Computed values

- amorphous InGaZnO4 (cooled at 270 K/ps), In atom (bonded to 5 O; 3.39 Å from the defect) at interstitial H (charge -1; as a hydroxyl; nearest metals Zn at 2.4 Å, Zn at 2.5 Å, Ga at 2.5 Å, Zn at 2.9 Å and Zn at 3.1 Å): r2SCAN meta-GGA (remark: not checked against measurements; a learned potential made the glass; metals trap two of the electrons, and in HSE06 such forms are almost never as stable as charge +1; without the cell's charged background, about 0.2 eV higher per unit of positive charge; with the core hole its sign may differ) In 1s binding energy shift in the initial-state approximation, relative to the In mean in the pristine film 0.26 eV, initial-state In 1s core-level binding energy shift relative to the same atom in the defect-free structure 0.11 eV